First-principles data

Compound & Case & Theory & Remark & Result \\
\hline
Pca2_1 Hf$_{0.5}$Zr$_{0.5}$O$_2$ (011) slab in vacuum (8 cation layers) & c as the polar axis, Hf layers alternating with Zr layers, 37 Å² surface cell with 4 H$_2$O added to each side and 1 H⁺ removed from the positive side and placed on the negative side & one-shot HSE06 on r2SCAN+rVV10 orbitals and geometries & not checked against measurements & surface energy (mean of both faces, relative to the crystal and free H2O at 0 K) -0.3 J/m²; energy relative to the bulk monoclinic (P21/c) phase and free H2O at 0 K -26.7 meV per cation; energy of the crystal that it was cut from relative to the bulk monoclinic (P21/c) phase 66.1 meV per cation \\
free-standing (111) slab of monoclinic (P21/c) HfO$_2$ with 5 cation layers & adsorbate density 6 H$_2$O/49 Å² on each face & r2SCAN+rVV10 & this method missed its lab check & surface energy (mean of both faces, relative to the crystal and free H2O at 0 K) -0.7 J/m²; energy change from the bare film (per H2O taken up, negative if favorable) -1.213 eV \\